3C-SiC in F-43m, W on Si's site, net spin 1 μB at charge +1 and 2 μB at charge 0 by HISS -> ΔQ (+1/0) 0.60 amu^½ Å, ΔR<sub>max</sub> between charge states +1 and 0 0.05 Å
GaN, defect pair of a Mg substitutional on Ga and a Ga vacancy (MgGa–VGa), total magnetic moment 1 μB for q = +1 and 0 μB for q = 0 by r2SCAN (remark: the spin is unsure) -> ΔQ (+1/0) 1.54 amu^½ Å, ΔR<sub>max</sub> between charge states +1 and 0 0.11 Å
zircon (ZrSiO<sub>4</sub>), Y substitutional on Zr (YZr), total magnetic moment 2 μB for q = +1 and 1 μB for q = 0 by HISS -> ΔQ (+1/0) 2.49 amu^½ Å, ΔR<sub>max</sub> between charge states +1 and 0 0.19 Å
zinc-blende ZnS in F-43m, Ag on Zn's site, net spin 1 μB at charge 0 and 0 μB at charge -1 by HSE06 -> ΔQ (0/-1) 2.07 amu^½ Å, ΔR<sub>max</sub> between charge states 0 and -1 0.09 Å